Calculated properties

[a mean-field microkinetic model on RPBE//rev-vdW-DF2 (worse than guessing on published processes)] two-step (AB) thermal ALD of Mo on single-crystal Mo(321), A = Mo(CO)₆, B = O₂, doses: 10 Pa for 2 s then 100 Pa for 10 s, with 5 s purges (remark: this model missed its lab check; the growth of metal is probably false, as such processes give oxides; every site acts as a step edge in the model; the model has no sink for the precursor's carbon, so any that stays limits growth; saturation is unsure, as dense layers rebuild the surface; unlimited, CVD-like growth from an endless supply of gas, with solid Mo2C favoured): net Mo growth per cycle (400 °C) = 28000 atoms/nm²
[a mean-field microkinetic model on rev-vdW-DF2 (worse than guessing on published processes)] MoOCl₄-then-N₂H₄ thermal ALD of Mo₂N on Mo/N-terminated β-Mo₂N (001), doses: 10 Pa for 2 s then 100 Pa for 10 s, with 5 s purges (remark: this model missed its lab check; the model lacks some of a nitride's states, so a lack of growth may be false; saturation is unsure, as dense layers rebuild the surface; no growth of Mo2N; that may be false, as this functional puts deposition too far uphill): net Mo growth per cycle (400 °C) = -0.037 atoms/nm², net N growth per cycle (400 °C) = -0.019 atoms/nm²
[a mean-field microkinetic model on RPBE//rev-vdW-DF2 (worse than guessing on published processes)] thermal ALD of MoSi₂ with MoCl₄ precursor followed by Si₂H₆ co-reactant on MoSi₂(101̄1) (hexagonal phase, Si termination), doses: 10 Pa for 2 s then 100 Pa for 10 s, with 5 s purges (remark: this model missed its lab check; some by-products' volatility is assumed; saturation is unsure, as dense layers rebuild the surface; no growth of MoSi2; that may be false, as this functional puts deposition too far uphill): net Mo growth per cycle (100 °C) = 0.00 atoms/nm², net Si growth per cycle (100 °C) = 0.00 atoms/nm², net Mo growth per cycle (200 °C) = 0.0087 atoms/nm², net Si growth per cycle (200 °C) = 0.00 atoms/nm², net Mo growth per cycle (300 °C) = 0.13 atoms/nm², net Si growth per cycle (300 °C) = 0.042 atoms/nm²